Computed values

C25H20Cl4O8S4Si (space group I-4)
functional: r²SCAN+rVV10
formation energy from the elements: -0.19 eV per atom

K2Na2CeO4 (space group C2/m)
functional: r²SCAN
formation energy from the elements: -2.21 eV per atom

Tc3MoTi2 (space group P4/mmm)
functional: r²SCAN
formation energy from the elements: -0.44 eV per atom

Ba2RhPt4Sb3 (space group P-4m2)
functional: r²SCAN
formation energy from the elements: -0.72 eV per atom